Calculated properties

compound  symmetry  method  mean atomic volume [Å³ per atom]
tetragonal K2ClF  P4/mmm  PET-MAD-S 1.6 (machine-learned potential)  26.1
tetragonal HfZr4S10  I4/m  GGA-PBEsol  19.7